- Mn2BN (space group P-6m2): r²SCAN, Reuss's bound at 300 K r2SCAN Reuss-averaged bulk modulus at 300 K 327.8 GPa